Simulation summary

According to HSE06+D3(BJ), Ga<sub>4</sub>Te<sub>2</sub>SeS (space group R3m) has a calculated lowest direct bandgap of 1.220 eV, a direction-averaged hole mass m<sub>h</sub> (harmonic mean) of 0.254 m_e, a VRH shear modulus G of 23.41 GPa, an E<sub>VRH</sub> of 57.63 GPa, a stiffness matrix element C11 of 97.96 GPa and a stiffness matrix element C12 of 25.15 GPa.

At the DFT (PBEsol) level, URuGa5 (space group P4/mmm) (+3.6% shear strain between [110] and [001]) (remark: not the ground state) shows a magnetic moment of 0.2 μB per atom.

At the DFT (PBEsol) level, SnCo<sub>2</sub>Fe (space group P4/mmm) (remark: without LO-TO splitting) shows a maximum zone-center phonon frequency (no LO-TO splitting) of 281 cm^-1.

According to rev-vdW-DF2, C5P4 (space group R3c) (remark: doubtful) has an electron effective mass m* of 1.80 m_e.

At the WC level, InLaBi<sub>2</sub>O<sub>6</sub> (space group R3) shows a calculated lowest direct bandgap of 3.088 eV.

According to r2SCAN meta-GGA, Pt<sub>2</sub>Ta (space group Fd-3m) (in the TaCo<sub>2</sub> lattice) has a Poisson's ratio (Voigt–Reuss–Hill average) of 0.328, a polycrystalline P-wave velocity of 6.964 km s⁻¹, a transverse elastic wave velocity in the polycrystal of 3.524 km s⁻¹ and a Debye temperature derived from elastic moduli of 502.1 K.

At the PET-MAD-S 1.6 (machine-learned potential) level, Al<sub>3</sub>GaP<sub>2</sub>Sb<sub>2</sub> (space group Amm2) shows a V/N of 25 Å^3/atom.

According to optB86b-vdW, Al<sub>5</sub>PtRu<sub>5</sub>Nb (space group I-4m2) has a V/N of 14 Å^3/atom.

At the rMS-RPBEl level, MnAgS<sub>2</sub> (space group P6<sub>3</sub>/mmc) shows a formation energy from the elements of -0.3 eV/atom.

According to DFT (PBEsol), Co5Ge3 (space group Cmmm) (+1.2% biaxial strain in the (010) plane) has an electronic DOS in a window of about ±0.2 eV centered on the Fermi energy of 0.666 states/eV per atom, a spin polarisation of the electronic states near the Fermi level of -7.57 %, a largest local spin magnetic moment μ<sub>spin</sub> of 0.515 Bohr magnetons, an E<sub>strained</sub> − E<sub>unstrained</sub> of 3.493 meV atom⁻¹ and an average in-plane stress (σ<sub>xx</sub> + σ<sub>yy</sub>)/2 (tensile > 0) of 4.199 GPa.

According to HSE06+D3, CSe2 (space group P42/mnm) (at 3 GPa) has a calculated lowest direct bandgap of 2.420 eV.

According to r2SCAN meta-GGA, CuCo<sub>3</sub>LuC (space group P6/mmm) has a V/N of 12 Å^3/atom.

According to BEEF-vdW, Ga<sub>5</sub>NAs<sub>3</sub>Bi (space group R3m) has a calculated bandgap energy of 0.0 eV.

According to r2SCAN meta-GGA, MoNiMn<sub>2</sub>O<sub>6</sub> (space group R3) (remark: doubtful) has a formation energy from the elements of -1.9 eV/atom.

According to PET-OMat-S (machine-learned potential), Ni<sub>6</sub>BBi<sub>2</sub> (space group Fm-3m) has a compression modulus of 129 GPa.

At the SevenNet-0+D3(BJ) (machine-learned potential) level, Cd<sub>2</sub>BeSeTe<sub>2</sub> (space group Imm2) shows a formation energy from the elements of -0.4 eV/atom.

At the HSE06 hybrid DFT level, Ga<sub>3</sub>CoSc<sub>3</sub>Ge<sub>2</sub> (space group P-62m) (uniaxial strain ∥ [1-100]: -0.75%) shows an electronic DOS in a window of about ±0.2 eV centered on the Fermi energy of 0.205 states/eV per atom, an E<sub>strained</sub> − E<sub>unstrained</sub> of 0.524 meV atom⁻¹ and a uniaxial normal stress (compression negative) of -1.300 GPa.

At the PET-OMat-S (machine-learned potential) level, CaNbB4 (space group P6/mmm) shows a lowest q = 0 optical phonon frequency ν<sub>opt</sub> (minus sign if imaginary) of 188.7 cm^-1.

At the PET-OMat-S+D3(BJ) (machine-learned potential) level, Cs2TlAlCl6 (space group Fm-3m) (-0.75% biaxial strain in the (111) plane) shows an E<sub>strained</sub> − E<sub>unstrained</sub> of 0.274 meV atom⁻¹ and an average in-plane stress (σ<sub>xx</sub> + σ<sub>yy</sub>)/2 (tensile > 0) of -0.187 GPa.

At the PET-OMat-S (machine-learned potential) level, B19 IrW (space group Pmma) shows a formation energy from the elements of -0.3 eV/atom.

According to DFT (PBEsol), CuAuO (space group P2<sub>1</sub>/m) (-1% biaxial strain parallel to (100)) has a V/N of 15 Å^3/atom.

At the r2SCAN meta-GGA level, CoCaSr<sub>2</sub>S<sub>6</sub> (space group P2<sub>1</sub>/c) (nonmagnetic calculation) shows an electronic DOS in a window of about ±0.4 eV centered on the Fermi energy of 0.639 states/eV per atom.

According to DFT-LDA, ZnHg<sub>2</sub>SeTe<sub>2</sub> (space group P3m1) has a V/N of 29 Å^3/atom.

At the DFT (PBEsol) level, Al<sub>3</sub>Cu<sub>3</sub>MoNb (space group Pmm2) (uniaxial strain ∥ [001]: +2.4%) shows an electronic DOS in a window of about ±0.2 eV centered on the Fermi energy of 0.589 states/eV per atom.

According to HSE06 hybrid DFT, AlZnMg<sub>2</sub> (space group P4mm) has an electronic DOS in a window of about ±0.2 eV centered on the Fermi energy of 0.275 states/eV per atom and a Fermi velocity averaged over the Fermi surface of 12.42 10⁵ m/s.

According to r2SCAN meta-GGA, NiAs-type aluminum arsenide (-2% biaxial strain parallel to (0001)) has an out-of-plane strain normal to (0001) of 1.628 %.

According to HSE06 hybrid DFT, CeZnCd (space group P63/mmc) (on the lattice of CeZnIn) has an electronic DOS in a window of about ±0.2 eV centered on the Fermi energy of 0.707 states/eV per atom, a spin polarisation of the electronic states near the Fermi level of 41.10 % and a largest local spin magnetic moment μ<sub>spin</sub> of 1.083 Bohr magnetons.

At the DFT-LDA level, Al<sub>4</sub>Fe<sub>2</sub>Mn (space group R-3m) (at 15 GPa) (remark: doubtful) shows an electronic DOS in a window of about ±0.4 eV centered on the Fermi energy of 0.493 states/eV per atom and a largest local spin magnetic moment μ<sub>spin</sub> of 2.465 Bohr magnetons.

According to MACE-MPA-0 (machine-learned potential), ZnCdSr<sub>2</sub>O<sub>2</sub>S<sub>2</sub> (space group P3m1) has a compression modulus of 57 GPa.

According to PBEsol+SOC, manganese (Mn) (space group P6<sub>3</sub>/mmc) (pressure: 10 GPa, input structure: P63/mmc) has an electronic DOS in a window of about ±0.2 eV centered on the Fermi energy of 1.294 states/eV per atom.

According to DFT-LDA, Ni<sub>5</sub>GeAs (space group P4/mmm) has an electronic DOS in a window of about ±0.2 eV centered on the Fermi energy of 0.613 states/eV per atom.

According to r2SCAN meta-GGA, Pb<sub>2</sub>Au<sub>2</sub>LaCa (space group P-3m1) has a V/N of 26 Å^3/atom.